Q: What does r²SCAN with HSE06 band edges give for the sodium vacancy in Na₄Pt₃TiO₈ (C2/m) (Wyckoff 4f, x = 0.25, y = 0.25, z = 0.5) (remark: further charges may be stable)?
A: The transition level above valence band (0/-1) is 0.55 eV and the transition level below conduction band (0/-1) is 1.61 eV.

Q: What does r2SCAN give for the neutral lanthanum vacancy in monoclinic lanthanum oxyorthosilicate (Wyckoff 4e, x = 0.01, y = 0.12, z = 0.23, lanthanum-rich growth conditions)?
A: The formation energy is 12.87 eV.

Task: estimate the r²SCAN+rVV10 result for the (100) surface of BaPd2Bi2 (P21/m) (ending in Bi over BaPdBi).
Answer: surface energy 0.79 J/m2

Q: What does r²SCAN+rVV10 give for a self-localized electron in Ca₄Bi₂O (I4/mmm) (remark: no self-trapped carrier was found)?
A: The trapping energy is 0.00 eV.